First-principles data

Calculations on monoclinic (P21/c) ZrO2 with Pr on 6.25% of the cation sites and compensating vacancies on 1.56% of the O sites (stress-free, one quasi-random Zr30Pr2O63 cell) with r²SCAN+rVV10 yield a mass density of 5.884 g cm⁻³ and an effective infrared-active mode frequency of 336 cm⁻¹.
Calculations on monoclinic (P21/c) HfO2 with Sc on 12.5% of the cation sites and Ta on 12.5% of the cation sites (stress-free, one quasi-random Hf24Sc4Ta4O64 cell) with r²SCAN+rVV10 yield a mass density of 9.535 g cm⁻³ and an effective infrared-active mode frequency of 346 cm⁻¹.
With r²SCAN+rVV10, we obtain for Zr-substituted wurtzite AlN (cation-site fraction 6.25%) with compensating cation vacancies (cation-site fraction 2.08%) ((0001) film, εxx = εyy = -3%, single SQS cell (Al44Zr3N48)) a mass density of 3.610 g cm⁻³, an effective polar phonon frequency perpendicular to c of 688 cm⁻¹ and an effective polar phonon frequency parallel to c of 555 cm⁻¹.
With r²SCAN+rVV10, we obtain for polar o-ZrO2 with 6.25% of the cations replaced by Be and 3.12% of the O sites left vacant as compensation (fully relaxed, single Zr30Be2O62 SQS) a mass density of 5.732 g cm⁻³ and an effective infrared-active mode frequency of 313 cm⁻¹.